Calculated properties

According to hybrid DFT (HSE06), Hf7O10F8 (P2/m) (remark: without LO-TO splitting) has a maximum zone-center phonon frequency (no LO-TO splitting) of 898 cm-1. According to optB86b-vdW, TlIn3Br4 (Amm2) has a formation energy from the elements of -0.73 eV/atom. At the r2SCAN+rVV10 level, BaLa2Se4 (I-42d) shows a formation energy from the elements of -2.38 eV/atom. At the r2SCAN+rVV10 level, GeS (Cmcm) shows a lowest optical phonon frequency ω_opt(Γ) of -157 cm-1 and a maximum zone-center phonon frequency with LO-TO splitting of 339 cm-1. At the DFT (PBEsol) level, BaCoPtGe2 (I-4m2) shows a total magnetic moment per atom of 0.00 Bohr magnetons per atom. At the hybrid DFT (HSE06) level, ZnBeSe2 (Cm) shows a calculated smallest direct gap of 3.41 eV, a volumetric mass density of 4.82 g cm⁻³ and an energy relative to competing phases of 24 meV atom⁻¹. According to hybrid DFT (HSE06), AlSiTe3 (P-31m) has a calculated band-gap energy of 1.61 eV. At the r2SCAN+rVV10 level, BaZr(PO4)2 (P-3m1) shows an atomic volume of 14.9 A^3/atom. At the a learned potential, at 300 K with vibrations, on a structure that the potential relaxed and DFT didn't level, Cu2ZnGa (Pnma) shows a MLIP atomic volume at 300 K with phonon contributions of 13.24 A^3/atom. According to DFT (r2SCAN), Hg2Zn2(SO4)3 (C2/c) has a volumetric mass density of 4.81 g cm⁻³, an energy relative to competing phases of 38 meV atom⁻¹ and a cohesive energy of 3.80 eV/atom. At the DFT (r2SCAN) level, Tl2TiF6 (P-3m1) shows a static k value of 24.1. According to DFT (r2SCAN), YbInGa (P63mc) has a line resistivity at 8 nm linewidth and 300 K (square cross-section, r2SCAN) of 49.2 μΩ cm.